Simulation summary

Formula; System; Method; Remark; Ea from the adsorbed reactant [eV]
loss of one F atom from adsorbed AlHF to the Ir(111) surface, leaving AlH* and F*; -; rev-vdW-DF2; "this method missed its lab check; a bond is so stretched that an adsorbate may be little more than its pieces; the top lies below the separated reactants or products"; 2.37
reaction Mo((CH3)3CN)* → Mo* + (CH3)3CN* on Si-terminated hexagonal MoSi2(10-11); -; rev-vdW-DF2; "this method missed its lab check; the saddle has no imaginary mode on a rigid slab; the barrier may be too low, as DFT didn't follow the whole path"; 1.15
MoCl4(ads) → MoCl3(ads) + Cl(ads) on Mo(110) at a Cl precoverage of 5.3 nm⁻²; 1.12 nm² cell; rev-vdW-DF2; "this method missed its lab check on clean surfaces' barriers; the layer rearranges into a higher form than its reference, and a lower one may exist; it may split as it lands; further bonds break past the saddle"; 0.63
Hf(NH2)I4* → Hf(HI)(NH)I3* on Hf/N-terminated HfN(100); -; rev-vdW-DF2; "this method missed its lab check; the program warned about an electronic state"; 1.57
BF(a) → B(a) + F(a) dissociation step on the Rh(111) facet; -; RPBE//rev-vdW-DF2; -; 2.69
the reaction acac* → CH3C(O)CHC(CH2)O* + H* on Si-terminated CoSi2(111); acac: acetylacetonate; r2SCAN+rVV10//rev-vdW-DF2; the same calculation in rev-vdW-DF2 missed its lab check; 0.61
reaction CCHC* → CHC* + C* on Ru(0001) precovered with 3.9 CN per nm²; 1.02 nm² cell; RPBE//rev-vdW-DF2; the layer rearranges into a higher form than its reference, and a lower one may exist; 1.22
the reaction Pt(CH2CHCH2)(CH2CHCH)* → Pt(CH2CHCH2)* + CH2CHCH* on Si-terminated PtSi(011) (axes b < a < c); -; optB88-vdW//rev-vdW-DF2; "the same calculation in rev-vdW-DF2 missed its lab check; the barrier may be far too high, as the path may not begin at the reactant's lowest pose; DFT didn't follow the whole path"; 0.81